DFT results

* pristine Ru(0001) vs. AlN(0001) (top Al layer capped with 75% NH2 and 25% NH3), initial uptake of bis(ethylcyclopentadienyl)ruthenium after the inhibitor 3-hexyne (100 Pa; a layer with a one-molecule gap in each cell wherever it stays), precursor gas at 10 Pa: transition-state theory on rev-vdW-DF2//r2SCAN+rVV10 (no better than guessing on published processes) (remark: this method missed its lab check on sticking probabilities; first steps on ideal surfaces, not a film's selectivity; this approach missed its lab check on selectivity; uptake on AlN may be too low; uptake on Ru(0001) is rough) base-10 logarithm of the uptake rate on Ru(0001) relative to AlN at 150 °C 29.8, base-10 logarithm of the uptake rate on Ru(0001) relative to AlN at 250 °C 23.9, base-10 logarithm of the uptake rate on Ru(0001) relative to AlN at 350 °C 19.9